Calculated properties

Formula, Symmetry, System, Functional, Remark, Result
the product complex of the gas-phase protolysis RhCp(CO)2 + CH3SH → Rh(CH3S)(CO)2 + CpH, -, singlet, ωB97M-V//ωB97X-D3(BJ), not checked against measurements, enthalpy at 298 K relative to the separated reactants 18.2 kJ/mol
[Hf(C₂O₄)₃(H₂O)₂]2− in water, -, "square antiprismatic, singlet, ligand bound by 6 carboxyl O; ligand, in any protonation state: oxalate", B3LYP-D4/C-PCM with no outer waters, -, O-H bond length of the most positive H 0.971 Å; zero-point energy 338.3 kJ/mol; coordination number of Hf 8
trigonal Ni₂Al₃, P3̄m1, "chemical (antisite) disorder, long-range order parameter S = 0.50, with 1 fully ordered and 0 fully disordered", PBEsol, the lattice partly rebuilt itself on relaxing; not fully relaxed, density 4.82 g/cm³; volume change from the perfect crystal with as many sites (uncertain by 0.5 points or more) 1.5 %
"plasma-free ALD of Cu metal on Cu(111) by successive pulses of [CuI]3, O₂ and H₂", -, "doses: 10 Pa for 2 s then 100 Pa for 10 s then 100 Pa for 10 s, with 5 s purges", a mean-field microkinetic model on RPBE//rev-vdW-DF2 (worse than guessing on published processes), "this model missed its lab check; growth may be false or begin too cold, as the functionals may put it too far downhill; saturation is unsure, as dense layers rebuild the surface; no growth of Cu, with solid Cu2O favoured", net Cu growth per cycle (100 °C) 0.00 atoms/nm²; net Cu growth per cycle (200 °C) 0.00 atoms/nm²
MgO (magnesium oxide), -, "Sc_Mg-F_O complex, charge 0, spin 1, about Cs symmetry, nucleus: Mg with 5 O at 2.03 to 2.14 Å, 2.93 Å from the atom with the most spin, mean of 2 alike", HSE06, the ground state is unsure; the isotropic part lacks core polarization, isotropic ²⁵Mg hyperfine coupling a -33.9 MHz; axial ²⁵Mg hyperfine coupling b (A∥ = a + 2b) -1.50 MHz
[Ru(C₂H₄NO₂)₂(OH)(H₂O)](aq), -, "octahedral, doublet, ligand bound by 2 amine N and 2 carboxyl O; ligand, in any protonation state: glycinate", ωB97M-V/SMD//B3LYP-D4 with no outer waters, -, HOMO energy -8.717 eV; LUMO energy (may be a diffuse state) -0.146 eV; continuum solvation energy -234.3 kJ/mol; dipole moment 17.08 D
cubic BP (boron phosphide), F4̄3m, "Cu interstitial at the B-core 30° Shockley partial dislocation, Burgers vector 1/6⟨112⟩, line along ⟨110⟩, glide plane (111), core structure: glide set, with its core atoms paired along the line, one defect per 12.8 Å of line", HSE06 on r2SCAN geometries, "the same calculation in r2SCAN missed its lab check in Si; includes the potential of a charged line, which depends on the cell", "binding energy to the dislocation (positive if they attract, charge +1) 2.04 eV"
NiAl(110) with 4.3 Br per nm² on its terrace, -, "etch step *NiBr + *Br → NiBr2(g) (the Ni is an adatom, and takes Br from the terrace), 0.92 nm² cell", r2SCAN+rVV10, not checked against measurements; a structure isn't fully relaxed, activation barrier 0.16 eV; reverse barrier (from the adsorbed products) 0.09 eV